compound	space group	case	theory	shear modulus of elasticity [GPa]	Young modulus [GPa]
tetragonal PdO	P42/mmc	-	r2SCAN	36	102
tetragonal Sr2AuScO4	I4/mcm	-	r2SCAN	24	67
PbFe2O4	Ama2	-	r2SCAN+U	24	64
orthorhombic AgInGa	Fmmm	-	r2SCAN	13	37
Ti4Os3	I4/mmm	-	r2SCAN	125	317
monoclinic MnVO3	Cc	-	r2SCAN	78	207
cubic AgIn3	Pm-3m	-	PBEsol	2	5
cubic Ba2BiCdO6	Fm-3m	-	r2SCAN	57	145
tetragonal indium antimonate (InSbO4)	I41md	-	r2SCAN	75	198
hexagonal sodium auride (NaAu)	P63/mmc	-	r2SCAN+rVV10	14	37
tetragonal Ni2Be2Ga	I4/mmm	-	r2SCAN	59	159
zircon-type yttrium arsenate	I41/amd	-	r2SCAN	60	157
Cd3InAsS3	P3m1	-	r2SCAN+rVV10	19	52
Tc5Si3	I4/mcm	-	PBEsol	107	286
pyrochlore Lu2Ti2O7	Fd-3m	-	r2SCAN	112	284
rhombohedral La3Ac4Po8	R-3m	-	r2SCAN+rVV10	22	56
trigonal magnesium bismuthate (Bi2MgO6)	P321	-	r2SCAN	55	144
cubic Na3BaTa4O12	Im-3	-	r2SCAN	115	271
rhombohedral Hf2CBi	R-3m	-	r2SCAN	41	111
Be2AlVO6	C2	-	r2SCAN	120	298
Y2Ir3Ge5	Ibam	-	r2SCAN	57	152
cubic lanthanum polonide (LaPo)	Fm-3m	-	r2SCAN	19	50
tetragonal CoMn5N4	P4/mmm	-	r2SCAN	96	234
tetragonal CaPt3Si	P4mm	-	r2SCAN	61	162
monoclinic TlMoBr4	P21/c	-	r2SCAN	7	17
monoclinic Tl4RaSe7	Pc	-	r2SCAN+rVV10	6	17
Cu6AgZn6	I4/mmm	-	r2SCAN	43	115
thorite (thorium silicate)	-	-	r2SCAN	61	164
Ba2CaMg2As2F4	I4/mmm	-	r2SCAN	25	65
SrPtO3	Cmcm	-	r2SCAN	77	200
monoclinic LiGeTaO5	P21/c	-	r2SCAN+rVV10	50	129
C15 YCo2	-	nonmagnetic calculation	r2SCAN	47.8	129